| crystal | symmetry | system | functional | remark | result | observed |
|---|---|---|---|---|---|---|
| Ga4AsSb3 | Amm2 | neutral As-on-Sb antisite (site 2 of 2), 32-atom cell, from the pure elements | PBE+D3(BJ) | doubtful: it includes the strain energy of another functional's geometry | formation enthalpy -0.17 eV | - |
| α-Al$_{2}$O$_{3}$ | - | (0001) face, 8.8 Å slab | r2SCAN | doubtful: it includes the strain energy of another functional's geometry | surface energy per unit area 1.80 J/m^2 | Al2O3 (R-3c): mean surface energy 1 J/m² (from equilibrium with liquid nickel, sessile drop) |
| wurtzite OZn | P6$_{3}$mc, #186 | $\mathrm{Cu_{i}}$ (q = 0) center, supercell of 36 atoms, under zinc-rich conditions | PBE+D3(BJ) | doubtful: it includes the strain energy of another functional's geometry | formation enthalpy 3.28 eV | - |
| MgSeTe$_{2}$Zn$_{2}$ | Imm2, #44 | (100) face, 6.4 Å slab | PBE0@PBE | - | ionisation energy 6.27 eV | - |
| S$_{2}$Se$_{2}$SnTi | Pm, #6 | ultrathin sheet, 1 ML | BLYP | doubtful: it includes the strain energy of another functional's geometry | heat of formation -0.72 eV atom⁻¹ | - |
| tolbachite (Cl$_{2}$Cu) | C2/m, #12 | $\mathrm{Au_{Cu}}$ center, 25% Au-doped | PBE+D3(BJ) | doubtful: the moment doesn't fit the electron count, so bands are partly filled on this k-mesh | net magnetic moment of the simulation cell (spin only) 2.706 μB; highest spin moment of any atom 0.462 μB | - |
| W2MoN3 | P-6m2 | under +2% of biaxial strain in the (0001) plane | r2SCAN | - | N(E) within ~0.4 eV of E$_{F}$ 0.534 states/eV per atom | - |
| InLi$_{3}$ | Fm$\bar{3}$m, #225 | (110) face, 7.0 Å slab | PBE | doubtful | N(E) within ~0.2 eV of E$_{F}$ 0.435 states/eV per atom | - |
| Mo$_{2}$NbS$_{8}$W | P3m1, #156 | $\mathrm{Sb_{Mo}}$ center (site 2 of 2), site fraction 1/6 | PBE+D3(BJ) | - | N(E) within ~0.4 eV of E$_{F}$ 0.269 states/eV per atom | - |
| As$_{7}$Ga$_{8}$P | Pm, #6 | $\mathrm{Ge_{Ga}}$ center (site 5 of 8), 6.25% Ge-doped | optB88-vdW | - | calculated HOMO-LUMO gap 0.000 eV | - |
| RhCo2 | Immm | (010) surface, 3.6 Å film | LDA | - | N(E) within ~0.2 eV of E$_{F}$ 1.803 states/eV per atom; near-E$_{F}$ spin polarization -50.56 %; highest spin moment of any atom 1.851 μB | - |
| S$_{2}$SeSn$_{2}$Te | P3m1, #156 | $\mathrm{H_{i}}$ (q = 0) center, 36-atom simulation cell | LDA | - | N(E) within ~0.4 eV of E$_{F}$ 0.290 states/eV per atom | - |
| Si$_{2}$TaY | Pmc2$_{1}$, #26 | $\mathrm{Hf_{Ta}}$ center, 25% Hf-doped | PBE | - | N(E) within ~0.4 eV of E$_{F}$ 0.365 states/eV per atom | - |
| Al$_{2}$AsP | R3m, #160 | (11$\bar{2}$0) face, 4.0 Å slab | HSE03 | - | calculated lowest direct bandgap 2.730 eV | - |
| GeLi$_{4}$O$_{6}$Si | Cm, #8 | (010) face, 9.5 Å slab | WC | - | ionisation energy 5.95 eV | - |
| LuO$_{16}$ScTa$_{4}$Y$_{2}$ | C2, #5 | - | MACE-MPA-0 (machine-learned potential) | - | K$_{0}$ 157 GPa | - |
| CoNi$_{3}$Si$_{8}$ | Pmmm, #47 | $\mathrm{Mn_{Ni}}$ center (site 2 of 2), site fraction 1/6 | PBEsol | - | lattice parameter a 3.774 Å; b 5.381 Å; c 7.556 Å; average nearest-neighbor distance at the 8-coordinate dopant site 2.304 Å; volume change per atom -0.048 % | - |
| CoCu$_{2}$S$_{4}$Sn | I$\bar{4}$2m, #121 | $\mathrm{Cr_{Co}}$ center, site fraction 1/4 | r2SCAN | - | net magnetic moment of the simulation cell (spin only) 1 μB | - |
| FeSe | P4/nmm | Sb substituting for Se, 6.25% Sb | LDA | doubtful | N(E) within ~0.4 eV of E$_{F}$ 0.861 states/eV per atom | - |
| ClFK$_{2}$ | Pma2, #28 | - | PBE | - | crystallographic density D$_{x}$ 1.954 g cm⁻³; average nearest-neighbor distance 2.713 Å; lattice parameter a 5.972 Å; b 6.112 Å; c 6.177 Å; nearest-neighbor distance averaged over K atoms 2.623 Å | - |
| B$_{2}$MgSi$_{2}$ | P2$_{1}$/c, #14 | $\mathrm{V_{Si}}$ (q = 0) center, 30-atom supercell, referenced to the pure elements | PBEsol | - | formation enthalpy 3.93 eV | - |
| cubic perovskite F3KZn | - | - | vdW-DF-C09 | doubtful | hole effective mass (harmonic mean over directions) 1.101 mₑ | - |
| Cl$_{3}$Mn | P3$_{2}$12, #153 | ultrathin sheet, 1 ML | LDA | not the ground state | E$_{vac}$ − E$_{CBM}$ 6.46 eV | - |
| Al$_{2}$C$_{4}$Ta$_{3}$Ti$_{3}$ | P3m1, #156 | $\mathrm{Zr_{Ti}}$ center (site 3 of 3), site fraction 1/12 | r2SCAN | - | lattice parameter a 3.115 Å; c 18.77 Å; average nearest-neighbor distance at the 3-coordinate dopant site 2.218 Å; volume change per atom 0.996 % | - |
| Al$_{4}$CuRu | P4/mmm, #123 | (101) face, 6.7 Å slab | r2SCAN | doubtful: it includes the strain energy of another functional's geometry | surface energy per unit area 1.35 J/m^2 | - |
| MgO$_{2}$Sn | Pm, #6 | $\mathrm{In_{Sn}}$ center (site 2 of 3), site fraction 1/6 | mBJ | - | net magnetic moment of the simulation cell (spin only) 1 μB; highest spin moment of any atom 0.326 μB | - |
| Br$_{3}$Cs$_{2}$I$_{3}$S | R3m, #160 | - | PBEsol | - | V/N 36.4 Å^3/atom | - |
| Mo$_{4}$S$_{3}$Se$_{5}$ | Cm, #8 | ultrathin sheet, 2L | rev-vdW-DF2 | doubtful | E$_{vac}$ − E$_{CBM}$ 4.11 eV | - |
| NbS$_{2}$ | I4$_{1}$/amd, #141 | (001) face, 9.5 Å slab | RPBE | - | calculated electronic band gap 0.00 eV | bulk NbS2 (2H, P63/mmc): band gap 0 eV (a metal, no gap) |
| CMoNTi$_{3}$ | Imm2, #44 | (010) face, 6.3 Å slab | PBE+rVV10L | doubtful: it includes the strain energy of another functional's geometry | surface energy per unit area 2.21 J/m^2 | - |
| PSn | P$\bar{3}$m1, #164 | (11$\bar{2}$0) face, 4.2 Å slab | BLYP | - | E$_{vac}$ − E$_{CBM}$ 4.06 eV | - |
| HfSe$_{4}$Ta | C2/m, #12 | ultrathin sheet, 4L | PBE+D3(BJ) | - | average nearest-neighbor distance 2.613 Å; geometric thickness (center to center of the outermost atoms) 21.59 Å; mean spacing of neighbouring layers 6.101 Å | - |